crystal; symmetry; case; functional; remark; result; expt.
scheelite-type CaMoO4; I41/a; -1.5% biaxial strain in the (001) plane, other dimensions held; r2SCAN; -; "strain-induced change in total energy 4.195 meV atom⁻¹; average in-plane normal stress (+ tensile, − compressive) -3.616 GPa"; -
Ta₂Al₃C₄; P6₃/mmc, hexagonal; -; PET-OMAD-S (machine-learned potential); without LO-TO splitting; highest-frequency Γ mode without LO–TO splitting 860 cm⁻¹; -
LaTiSbO₆; P312, trigonal; -; SevenNet-l3i5 (machine-learned potential); -; mean atomic volume 13.9 Å³/atom; -
MgB₂I₈; P3̄m1, trigonal; -; PBE0@PBE; -; calculated E_gap 2.35 eV; -
ordered CoGe₀.₅Si₀.₅; Pmn2₁, orthorhombic; -; PW91; doubtful; formation enthalpy -0.27 eV atom⁻¹; -
CdIn; Pmmn, orthorhombic; -3% biaxial strain in the (001) plane; PBEsol; -; "maximum distance from In to its first-shell neighbors 3.596 Å; strain perpendicular to the (001) plane 6.437 %"; -
PtZnAl4; I422; +0.8% uniaxial strain along [001]; PBEsol; -; calculated E_gap 0.00 eV; -
RuIrAg2Al5; Pmm2; -; PET-OMat-S (machine-learned potential); -; formation enthalpy 0.11 eV atom⁻¹; -
CoNiBr₄; -; sheet, +0.75% biaxial strain in its plane; PBE; -; net magnetization 0.83 Bohr magnetons per atom; -
In2BP2As; Imm2; -; PBEsol; -; "Voigt–Reuss–Hill shear modulus 44.68 GPa; E_VRH 113.1 GPa; Voigt-Reuss-Hill Poisson ratio ν_VRH 0.266; HV (empirical estimate) 6.746 GPa; isotropic aggregate VP 5.276 km s⁻¹"; -
SrPbF4; P4/nmm; -; r²SCAN+D3(BJ); -; "volumetric mass density 6.454 g/cm³; nearest-neighbor distance averaged over all atoms 2.324 Å"; -
GaSe; -; sheet, +2.25% biaxial strain in its plane; r2SCAN; -; electron affinity (EA) 4.03 eV; -
K₂Mg₃Ga₃; R3m, rhombohedral; -; PET-MAD-S 1.6 (machine-learned potential); -; formation enthalpy 0.14 eV atom⁻¹; -
Ga₄TeSe₂S; P3m1, trigonal; -; GW (G₀W₀@PBE); -; calculated E_gap 1.39 eV; -
4H-silicon carbide; P6₃mc, hexagonal; -2.4% biaxial strain in the (0001) plane; PBE; -; static dielectric constant 10.3; unstrained SiC (4H, P63mc): static permittivity 10
HfCo2; Fd-3m; -; PBEsol; -; "largest atomic spin magnetic moment 0.162 μ_B; polycrystalline transverse sound velocity 2.868 km s⁻¹; ΘD (elastic) 404.9 K"; Debye temperature 368 K (from elastic constants)